When substitutional Mg on an Ga site with added H near the amorphous SiO2/amorphous InGaZnO4 interface (2.7 angstroms inside the InGaZnO4 (amorphous) from interface 1) is calculated with DFT (r2SCAN) (remark: one site in one model; a metastable level in HSE06; the glass itself may hold the carrier; involves a charge at which the stack's own anions bond to each other; the same calculation in HSE06 missed its lab check), the +2/+1 CTL referenced to the VBM of amorphous InGaZnO4 is 0.04 eV.